{"compound": "HfZrO4", "space_group": "Cmmm", "system": "Cr on Hf's site", "method": "HSE06", "remark": "this method missed its lab check", "maximum stable charge state [e]": 2, "minimum stable charge state [e]": -2}
{"compound": "substitutional defect Si_Se in an unsupported 2H-WSe2 sheet one monolayer thick", "method": "HSE06", "highest stable charge state [e]": 0.00, "lowest stable charge state [e]": -1}
{"compound": "GaN", "system": "Cu-for-Ga substitution", "method": "DD-RSH-CAM", "remark": "this method missed its lab check", "maximum stable charge state [e]": 1, "minimum stable charge state [e]": -1}
{"compound": "neighbouring pair of S vacancies in one S sublayer of free-standing monolayer 1T-SnS2", "method": "HSE06", "highest stable charge state [e]": 2, "lowest stable charge state [e]": 0.00}
{"compound": "AlN", "system": "P interstitial defect", "method": "DD-RSH-CAM", "remark": "a lower state may be missing; this method missed its lab check", "maximum stable charge state [e]": 5}
{"compound": "substitutional Sn on the Se site in freestanding 1T-SnSe2 monolayer", "method": "HSE06", "highest stable charge state [e]": 2, "lowest stable charge state [e]": 0.00}
{"compound": "Si", "system": "Se on a lattice site", "method": "HSE06", "remark": "a further charge may be stable", "maximum stable charge state [e]": 2, "minimum stable charge state [e]": 0.00}
{"compound": "tetragonal rutile SnO2", "system": "Re-for-Sn substitution", "method": "HSE06", "maximum stable charge state [e]": 3, "minimum stable charge state [e]": 0.00}
{"compound": "ZnInGaO4", "space_group": "R3m", "system": "Zr on Zn's site", "method": "r2SCAN with HSE06 band edges", "remark": "a further charge may be stable", "maximum stable charge state [e]": 2, "minimum stable charge state [e]": 0.00}
{"compound": "h-BN", "space_group": "P63/mmc", "system": "Ca on B's site", "method": "r2SCAN+rVV10 with HSE06 band edges", "remark": "this method missed its lab check", "maximum stable charge state [e]": 1, "minimum stable charge state [e]": -1}
{"compound": "t-ZrO2", "system": "W-for-Zr substitution", "method": "DD-RSH-CAM", "maximum stable charge state [e]": 2, "minimum stable charge state [e]": -4}
{"compound": "3R-MoS2", "space_group": "R3m, no. 160", "system": "Hf-for-Mo substitution", "method": "DD-RSH-CAM", "remark": "a further charge may be stable", "maximum stable charge state [e]": 0.00, "minimum stable charge state [e]": -2}
{"compound": "HfSiO4", "space_group": "I41/amd", "system": "interstitial W", "method": "HSE06", "remark": "a lower state may be missing; this method missed its lab check", "maximum stable charge state [e]": 6, "minimum stable charge state [e]": -4}
{"compound": "AlSb", "space_group": "F-43m", "system": "Co on Al's site", "method": "HSE06", "remark": "this method missed its lab check", "maximum stable charge state [e]": 0.00}
{"compound": "Te-I", "system": "C interstitial defect", "method": "HSE06", "remark": "a lower state may be missing; a charge may not be stable; this method missed its lab check", "maximum stable charge state [e]": 2, "minimum stable charge state [e]": -2}
{"compound": "α-Ga2O3", "space_group": "R-3c", "system": "interstitial Na", "method": "DD-RSH-CAM", "remark": "a lower state may be missing; this method missed its lab check", "maximum stable charge state [e]": 1, "minimum stable charge state [e]": 0.00}